Calculations on a neutral Cd vacancy (site 3 of 5) in Cd5HgS6 (P3m1) (36-atom cell, from the pure elements) with PET-MAD-S 1.6 (machine-learned potential) yield a formation energy of 4.1 eV.
Calculations on a neutral missing P atom (V_P) (next to 4 In) in ordered In0.75Al0.25P (Pmm2) (32-atom cell, from the pure elements) with PBE yield a formation energy of 2.4 eV.
Calculations on a neutral missing Si atom (V_Si) (site 2 of 2) in C2SiTa (P3m1) (under +1.5% of biaxial strain in the (0001) plane (on the ordered crystal's own axes), 32-atom cell, from the pure elements) with PBE yield a formation energy of 5.1 eV.
With PBE, we obtain for a neutral missing Cu atom (V_Cu) in AlCuRu (Fmmm) (24-atom cell, from the pure elements) (remark: doubtful: it includes the strain energy of another functional's geometry) a formation energy of 0.2 eV.
Calculations on a neutral missing Mo atom (V_Mo) (next to 4 Ir and 8 Mo) in CuIrMo6 (P4/mmm) (32-atom cell, from the pure elements) with PBE yield a formation energy of 2.4 eV.
With PBEsol, we obtain for a neutral missing Mo atom (V_Mo) (site 2 of 2) in molybdenum mononitride (P63/mmc) (32-atom cell, Mo-rich) a formation energy of 0.3 eV.
With PBE, we obtain for the neutral C interstitial (C_i) in Mg3NZn (R-3m) (40-atom cell, from the pure elements) (remark: doubtful) a formation energy of 2.0 eV.
With PBEsol, we obtain for a neutral missing O atom (Va_O) (next to 1 Au, 1 Cr and 1 V) in AuCrO7V2 (C2) (33-atom cell, from the pure elements) a formation energy of 3.1 eV.
With revPBE, we obtain for a neutral Hf-on-Si antisite in HfSiC2 (R3m) (under +2.25% of biaxial strain in the (0001) plane (on the ordered crystal's own axes), 28-atom cell, from the pure elements) (remark: doubtful: it includes the strain energy of another functional's geometry) a formation energy of -1.0 eV.
Calculations on a neutral Zr vacancy in cubic BaZrO3 (Pm-3m) (40-atom cell, from the pure elements) with PBE yield a formation energy of 15.7 eV.
Calculations on a neutral missing P atom (V_P) (site 2 of 2) in MgO8P2Si (Amm2) (24-atom cell, from the pure elements) with PBEsol yield a formation energy of 12.9 eV.
With PET-OMat-S (machine-learned potential), we obtain for a neutral missing Li atom (V_Li) in Al2IrLi (Fm-3m) (32-atom cell, from the pure elements) a formation energy of 0.6 eV.
Calculations on a neutral Ga vacancy in InGaBP3 (P3m1) (24-atom cell, from the pure elements) with MACE-MPA-0 (machine-learned potential) yield a formation energy of 2.2 eV.
Calculations on a neutral Al vacancy in θ-Al2Cu (I4/mcm) (24-atom cell, Al-rich) with PET-OMat-S (machine-learned potential) yield a formation energy of 1.0 eV.
Calculations on a neutral O vacancy (site 6 of 6) in MgZn2O3 (P3m1) (36-atom cell, from the pure elements) with PBEsol yield a formation energy of 3.8 eV.
With r2SCAN, we obtain for a neutral missing I atom (V_I) in gamma-copper(I) iodide (32-atom cell, I-rich) (remark: doubtful) a formation energy of 3.2 eV.
Calculations on a neutral missing Mo atom (V_Mo) (site 1 of 2) in Mo3NbS8 (P-6m2) (36-atom cell, from the pure elements) with PET-OMAD-S (machine-learned potential) (remark: doubtful: it includes the strain energy of another functional's geometry) yield a formation energy of 6.5 eV.
Calculations on a neutral Ge-on-Si antisite (Ge_Si) in ordered MgGe0.5Si0.5O3 (R3) (40-atom cell, from the pure elements) with MACE-MPA-0 (machine-learned potential) yield a formation energy of 2.9 eV.
Calculations on the neutral Li interstitial (Li_i) in Pb7S2Te5 (C2/m) (42-atom cell, from the pure elements) with PW91 (remark: doubtful: it includes the strain energy of another functional's geometry) yield a formation energy of 0.0 eV.
Calculations on a neutral Te-on-Pt antisite (Te_Pt) in PtSeTe (P3m1) (27-atom cell, from the pure elements) with PBE (remark: doubtful: it includes the strain energy of another functional's geometry) yield a formation energy of 2.0 eV.
With PBE, we obtain for a neutral In self-interstitial (In_i) in WZ indium arsenide (under -3% of biaxial strain in the (0001) plane, 36-atom cell, In-rich) (remark: doubtful) a formation energy of 2.3 eV.
Calculations on a neutral missing Te atom (V_Te) in BiSbSe2Te (R3m) (35-atom cell, from the pure elements) with PBE+D3(BJ) yield a formation energy of 1.8 eV.
Calculations on a neutral missing Si atom (Va_Si) (next to 1 Co and 3 Ni) in Co2NiSi3V3 (P3m1) (36-atom cell, from the pure elements) with PET-OMat-S (machine-learned potential) yield a formation energy of 3.8 eV.
With r2SCAN, we obtain for a neutral missing Ca atom (V_Ca) (10-fold site) in anti-Ruddlesden-Popper Ca4OSb2 (35-atom cell, from the pure elements) a formation energy of 4.3 eV.
With PET-MAD-S 1.6 (machine-learned potential), we obtain for a neutral Zr vacancy in C15 ZrMo2 (Fd-3m) (24-atom cell, Zr-rich) a formation energy of 4.3 eV.
With PBE, we obtain for a neutral As vacancy in tetragonal Fe2As (P4/nmm) (24-atom cell, As-rich) (remark: doubtful) a formation energy of 2.1 eV.
With r2SCAN+rVV10, we obtain for a neutral Zr vacancy in Zr3SiO8 (P-43m) (48-atom cell, from the pure elements) (remark: doubtful: it includes the strain energy of another functional's geometry) a formation energy of 16.9 eV.
Calculations on a neutral Te vacancy (3-fold site) in pilsenite (Bi4Te3) (R-3m) (28-atom cell, Te-rich) with LDA (remark: doubtful: it includes the strain energy of another functional's geometry) yield a formation energy of 1.9 eV.
Calculations on a neutral Mo vacancy (site 5 of 5) in WMo7N8 (Cm) (32-atom cell, from the pure elements) with r2SCAN yield a formation energy of 0.9 eV.
Calculations on a neutral missing Br atom (V_Br) (site 2 of 4) in ordered Hf0.5Zr0.5Br4 (P2) (30-atom cell, from the pure elements) with PBE+D3(BJ) yield a formation energy of 2.9 eV.
With r2SCAN, we obtain for a neutral missing Pb atom (V_Pb) (site 2 of 3) in ordered PbS0.6Se0.4 (C2/m) (30-atom cell, from the pure elements) a formation energy of 2.5 eV.
Calculations on a neutral P-on-As antisite (P_As) (site 1 of 2) in ordered In0.6Ga0.4P0.6As0.4 (Cm) (30-atom cell, from the pure elements) with revPBE+D3(BJ) (remark: doubtful: it includes the strain energy of another functional's geometry) yield a formation energy of 0.0 eV.